| formula | space group | method | incompressibility [GPa] |
|---|---|---|---|
| B3GaP4 | P3m1 | GFN1-xTB (tight binding) | 121 |